crystal, system, theory, remark, result
Si₃N₄ glass, "reaction Si-N + HCl → Si-Cl + H-N of one molecule with one Si-N bond, single typical site: bond length 1.65 Å, Si under attack with 4 N neighbors, departing N with 2 Si neighbors and a bond angle of 129°", rev-vdW-DF2 on r2SCAN+rVV10 geometries, the same calculation in r2SCAN+rVV10 missed its lab check on reaction energies; a learned potential made the glass; other bonds change too; the molecule splits at another bond first; the attacked bond doesn't fully break, "energy of reaction from the separated gas molecule and glass, negative when energetically favored 1.74 eV"
4H-SiC, "defect pair of an oxygen-for-carbon substitution and a boron-for-carbon substitution, 4H polytype, charge -1, C1 symmetry, atom: the defect's B, with 4 Si as neighbours", r2SCAN, -, Einstein frequency along the stiffest axis (all other atoms fixed) 790 1/cm; second-highest vibrational wavenumber from the single-atom partial Hessian (all other atoms frozen) 771 1/cm; lowest principal Einstein frequency of the atom with the rest of the lattice held fixed 707 1/cm
"La/W co-substituted rutile TiO₂ (2 La and 1 W per 8 f.u., each replacing one Ti)", "stress-free P1 structure, lowest-energy arrangement identified", HSE06 on r2SCAN+rVV10 geometries, not checked against measurements; the rutile cell is partly reconstructed, theoretical bandgap energy 4.3 eV
CH3CHO adsorbed on Cu(111), -, RPBE//rev-vdW-DF2, the same calculation in rev-vdW-DF2 missed its lab check, ΔE_ads (negative for stable adsorption) 0.14 eV; formation energy w.r.t. CH₄(g) + H₂O(g) + H₂(g) 2.84 eV
amorphous Al₂O₃ film on amorphous SiO₂, Al atom (bonded to 4 O at 1.71 to 1.82 Å; 2.8 Å from the defect's centre; 3.0 Å into the amorphous Al2O3 from the interface) at an O vacancy with added H (charge +1; 0.3 Å into the amorphous Al2O3 from the interface) in a stack, HSE06 ΔSCF, atoms' shifts narrowly missed their lab check; one small model of the interface; includes a wider rearrangement of the stack; the frozen core made Al's shifts 12% off in test molecules, Al 2p core-level shift relative to the same atom in the defect-free structure 1.34 eV
non-crystalline InGaZnO₄ formed by cooling at 3 kelvin per picosecond, "24 In atoms, quenched, defect-free, sample ID 7", r2SCAN, "such values missed their lab check, which had only other elements; a learned potential made the glass", mean abs(C_Q) of In-115 over all sites 181 MHz; mean absolute ¹¹⁵In C_Q of the 9 InO5 sites 170 MHz; mean absolute ¹¹⁵In C_Q of the 13 InO6 sites 183 MHz
SiF₃(OAc)⁺ → SiF₃⁺ + OAc (gas phase), -, ωB97M-V//ωB97X-D3(BJ), not checked against measurements, energy of dissociation at 0 K 3.79 eV
Si₀.₅Ge₀.₅(100)-(2×1) with its dimer atoms each bearing one F, "etch step (*Ge)2GeF2 + HF(g) → (*Ge)GeF3 + *GeH (HF breaking the Ge-Ge back bond; once the site has reacted with 1 F2), surface unit cell of 1.22 nm²", HSE06-D3(BJ)//r2SCAN+rVV10, r2SCAN+rVV10 missed its lab check on barriers; one random arrangement of the alloy, intrinsic activation energy (relative to the adsorbed reactant) 1.98 eV; saddle-point energy relative to the separated reactants 1.54 eV; reverse barrier 1.42 eV